Simulation summary

## reaction AlH3(N(CH3)3)* → AlH2(N(CH3)3)* + H* on Mo(110) precovered with 2.3 acac per nm², 1.75 nm² cell, acac: acetylacetonate
harmonic transition-state theory on rev-vdW-DF2 results
remark: this method missed its lab check on clean surfaces' barriers; it may split as it lands; the layer has a lower arrangement that the search missed; may be too fast, as any rise to the separated fragments isn't counted
decadic logarithm of the forward rate coefficient in s⁻¹ at 200 °C: 13.0
decadic logarithm of the forward rate coefficient in s⁻¹ at 300 °C: 13.1
decadic logarithm of the forward rate coefficient in s⁻¹ at 400 °C: 13.1

## Hf(CH$_3$)(ads) → Hf(ads) + CH$_3$(ads) on HfN(100) with mixed Hf/N termination
harmonic transition-state theory on r2SCAN+rVV10//rev-vdW-DF2 results
remark: the same calculation in rev-vdW-DF2 missed its lab check on barriers
decadic logarithm of the forward rate coefficient in s⁻¹ at 200 °C: 1.1
decadic logarithm of the forward rate coefficient in s⁻¹ at 300 °C: 3.2
decadic logarithm of the forward rate coefficient in s⁻¹ at 400 °C: 4.6
log₁₀(k_−1/s⁻¹), reverse step, per site with θ = 1 for each reacting adsorbate, T = 300 °C: 7.6

## elementary step CH$_3$C(O)O* + O* → CH$_2$C(O)O* + OH* on Ir(100)
harmonic transition-state theory on r2SCAN+rVV10//rev-vdW-DF2 results
remark: the same calculation in rev-vdW-DF2 missed its lab check on barriers; the barrier may be too low, as DFT didn't follow the whole path; a lower minimum lies just before the saddle
log₁₀(k$_1$/s⁻¹), forward step, per site with θ = 1 for each adsorbed reactant, T = 200 °C: -0.2
log₁₀(k$_1$/s⁻¹), forward step, per site with θ = 1 for each adsorbed reactant, T = 300 °C: 1.9
log₁₀(k$_1$/s⁻¹), forward step, per site with θ = 1 for each adsorbed reactant, T = 400 °C: 3.3

## the reaction CH4* → CH3* + H* on Al/Ru-terminated RuAl(110)
harmonic transition-state theory on r2SCAN+rVV10//rev-vdW-DF2 results
remark: the same calculation in rev-vdW-DF2 missed its lab check on barriers; the slab's lower magnetic state isn't used
decadic logarithm of the forward rate coefficient in s⁻¹ at 200 °C: 6.6
decadic logarithm of the forward rate coefficient in s⁻¹ at 300 °C: 7.5
decadic logarithm of the forward rate coefficient in s⁻¹ at 400 °C: 8.1
log₁₀(k_−1/s⁻¹), reverse step, per site with θ = 1 for each reacting adsorbate, T = 300 °C: 5.5
log10 of the reaction probability per gas-surface collision at 300 °C: -3.5

## the reaction Al(C2H5)3I* → Al(C2H5)3* + I* on Al-terminated D023-ZrAl3(110)
harmonic transition-state theory on optB88-vdW//rev-vdW-DF2 results
remark: the same calculation in rev-vdW-DF2 missed its lab check on barriers; only an estimate, as no saddle converged
decadic logarithm of the forward rate coefficient in s⁻¹ at 200 °C: 5.1
decadic logarithm of the forward rate coefficient in s⁻¹ at 300 °C: 6.4
decadic logarithm of the forward rate coefficient in s⁻¹ at 400 °C: 7.3
log₁₀(k_−1/s⁻¹), reverse step, per site with θ = 1 for each reacting adsorbate, T = 300 °C: 4.5

## the reaction O2* → 2 O* on Rh(100)
harmonic transition-state theory on RPBE//rev-vdW-DF2 results
remark: it probably has a faster way to split; the saddle is mainly another motion than the bond's breaking
decadic logarithm of the forward rate coefficient in s⁻¹ at 200 °C: 11.7
decadic logarithm of the forward rate coefficient in s⁻¹ at 300 °C: 11.8
decadic logarithm of the forward rate coefficient in s⁻¹ at 400 °C: 11.9
log₁₀(k_−1/s⁻¹), reverse step, per site with θ = 1 for each reacting adsorbate, T = 300 °C: -7.2
log10 of the reaction probability per gas-surface collision at 300 °C: 0.0

## reaction Cu(P(CH3)3)(acac)* → Cu(P(CH3)3)* + acac* on Al-terminated θ-CuAl2(001) precovered with 5.5 CH3 per nm², 1.83 nm² cell, acac: acetylacetonate
harmonic transition-state theory on optB88-vdW//rev-vdW-DF2 results
remark: the same calculation in rev-vdW-DF2 missed its lab check on clean surfaces' barriers; the surface itself rearranges; the layer rearranges into a higher form than its reference, and a lower one may exist; it may split as it lands; only an estimate, as no saddle converged; may be too fast, as any rise to the separated fragments isn't counted
decadic logarithm of the forward rate coefficient in s⁻¹ at 200 °C: 11.9
decadic logarithm of the forward rate coefficient in s⁻¹ at 300 °C: 12.0
decadic logarithm of the forward rate coefficient in s⁻¹ at 400 °C: 12.1

## reaction Ti(CH3NCH2)(N(CH3)2)3* → Ti(N(CH3)2)3* + CH3NCH2* on Si/Ti-terminated C54-TiSi2(131) (axes a < b < c)
harmonic transition-state theory on optB88-vdW//rev-vdW-DF2 results
remark: the same calculation in rev-vdW-DF2 missed its lab check on barriers
decadic logarithm of the forward rate coefficient in s⁻¹ at 200 °C: 9.8
decadic logarithm of the forward rate coefficient in s⁻¹ at 300 °C: 10.4
decadic logarithm of the forward rate coefficient in s⁻¹ at 400 °C: 10.8
log₁₀(k_−1/s⁻¹), reverse step, per site with θ = 1 for each reacting adsorbate, T = 300 °C: -1.8

## reaction Ti(Cp)* → Ti* + (Cp)* on Si/Ti-terminated Ti5Si3(0001)
harmonic transition-state theory on rev-vdW-DF2 results
remark: this method missed its lab check on barriers
decadic logarithm of the forward rate coefficient in s⁻¹ at 200 °C: -0.8
decadic logarithm of the forward rate coefficient in s⁻¹ at 300 °C: 1.5
decadic logarithm of the forward rate coefficient in s⁻¹ at 400 °C: 3.2

## surface reaction cyclo[C(CHCH)CCCHCH]* → CHCHCCHCHCC* on a NiAl(100) surface terminated by Al
harmonic transition-state theory on optB88-vdW//rev-vdW-DF2 results
remark: the same calculation in rev-vdW-DF2 missed its lab check on barriers
decadic logarithm of the forward rate coefficient in s⁻¹ at 200 °C: -6.1
decadic logarithm of the forward rate coefficient in s⁻¹ at 300 °C: -2.8
decadic logarithm of the forward rate coefficient in s⁻¹ at 400 °C: -0.4
log10 of the reverse rate coefficient in s⁻¹ at 300 °C: 0.3

## the reaction Hacac* → acac* + H* on Al-terminated Ni2Al3(10-11), Hacac: acetylacetone (enol), acac: acetylacetonate
harmonic transition-state theory on r2SCAN+rVV10//rev-vdW-DF2 results
remark: the same calculation in rev-vdW-DF2 missed its lab check on barriers
decadic logarithm of the forward rate coefficient in s⁻¹ at 200 °C: 2.2
decadic logarithm of the forward rate coefficient in s⁻¹ at 300 °C: 4.2
decadic logarithm of the forward rate coefficient in s⁻¹ at 400 °C: 5.6
log₁₀(k_−1/s⁻¹), reverse step, per site with θ = 1 for each reacting adsorbate, T = 300 °C: -4.7
log10 of the reaction probability per gas-surface collision at 300 °C: 0.0

## reaction Ru(CH2CHCHCH2)(PhEt)* → Ru(PhEt)* + CH2CHCHCH2* on Ru(0001), PhEt: ethylbenzene
harmonic transition-state theory on rev-vdW-DF2 results
remark: this method missed its lab check on barriers; a bond is so stretched that an adsorbate may be little more than its pieces; DFT didn't follow the whole path
decadic logarithm of the forward rate coefficient in s⁻¹ at 200 °C: 5.8
decadic logarithm of the forward rate coefficient in s⁻¹ at 300 °C: 6.8
decadic logarithm of the forward rate coefficient in s⁻¹ at 400 °C: 7.5